Simulation summary

tetragonal Al3Ti (titanium trialuminide) (I4/mmm), titanium vacancy neighboring carbon at an interstitial site (V(Ti)–C(i)), D022 structure by PBEsol (remark: not checked against measurements; probably only metastable against splitting into two defects) → relative formation energy of C (most stable site = 0) under extreme Al-rich conditions, at which a native defect forms at no energy cost 1.03 eV, relative formation energy of C (most stable site = 0) under extreme Ti-rich conditions, at which a native defect forms at no energy cost 2.90 eV, formation energy above that of the most favorable C site, for chemical potentials at the middle of their allowed range 1.97 eV
orthorhombic HfAl (Cmcm), aluminum vacancy neighboring carbon at an interstitial site (V(Al)–C(i)), in a hole beside the vacant site by RPBE (remark: not checked against measurements; a lower pair with a displaced host atom isn't counted) → relative formation energy of C (most stable site = 0) under extreme Hf-rich conditions, at which a native defect forms at no energy cost 1.20 eV, relative formation energy of C (most stable site = 0) under extreme Al-rich conditions, at which a native defect forms at no energy cost 2.38 eV, formation energy above that of the most favorable C site, for chemical potentials at the middle of their allowed range 1.79 eV